{"formula": "tetragonal Al6 Cu1 Ti1", "sg": "P4/mmm", "case": "tungsten on the titanium site (W(Ti)), 1 in 4", "xc": "SCAN", "remark": "doubtful: it includes the strain energy of another functional's geometry", "substitution energy [eV]": 1.25}
{"formula": "hexagonal Fe6 P4 Zr1", "sg": "P6̄m2", "case": "neutral phosphorus vacancy (V(P)) (6-fold site), 33-atom cell, from the pure elements", "xc": "DFT (LDA)", "remark": "doubtful: it includes the strain energy of another functional's geometry", "formation energy [eV]": 4.76}